Simulation summary

Compound, Space group, System, Method, Remark, Result
Hf2PdSi2, "C2/m, No. 12", -, r2SCAN+rVV10, -, calculated band gap 0.00 eV
TaMnSe5, "P21/m, No. 11", -, rVV10, not the ground state, volume 22.5 Å³/atom
ordered In0.25Ga0.75Sb0.25As0.75, "P1, No. 1", -, MS1, doubtful: the gap is so narrow that the bands may be crossed or inverted, calculated band gap 0.07 eV
ordered In0.8Ga0.2Sb, "R-3m, No. 166", at 1 GPa, r2SCAN, -, lattice constant a 4.247 Å; lattice constant c 51.53 Å; density 7.042 g/cm³; mean distance to the nearest neighbour 2.971 Å; shortest distance from Sb to its first shell of neighbours 2.880 Å; longest distance from Sb to its first shell of neighbours 3.048 Å